{"compound": "strontium calcium cadmium oxide SrCa2Cd3O6", "space_group": "C2/m, no. 12", "method": "WC", "remark": "doubtful: it includes the strain energy of another functional's geometry", "energy of mixing ΔE_mix (reference states: SrCa5O6 and SrCd5O6, both in space group C2/m) [meV/atom]": -12.25}